DFT results

* L1₁-ordered CuPt, at 5 GPa: PBE average electron speed at the Fermi level 7.747 10⁵ m/s, unscreened plasma energy averaged over polarisation directions 7.199 eV, ab-plane unscreened plasma frequency 8.055 eV, orientation-averaged ρλ product 7.958 10⁻¹⁶ Ω m², ρλ figure of merit for basal-plane transport 6.489 10⁻¹⁶ Ω m², ρ_0λ along c 14.55 10⁻¹⁶ Ω m²
* antifluorite dipotassium sulfide: PBEsol calculated band gap E_g 2.37 eV
* O3-RhNaO₂, +3% biaxial strain in the (0001) plane: PBEsol Voigt–Reuss–Hill shear modulus 70.22 GPa, modulus of elasticity (Hill average) 173.5 GPa, elastic tensor component C11 266.6 GPa, elastic tensor component C12 63.92 GPa, elastic tensor component C13 56.47 GPa
* B2 AuLu [Pm-3m], +3% biaxial strain in the (001) plane: PBE+D3(BJ) DOS within ~0.2 eV of E_F 0.489 states/eV per atom, average electron speed at the Fermi level 6.958 10⁵ m/s, average in-plane normal stress (+ tensile, − compressive) 4.022 GPa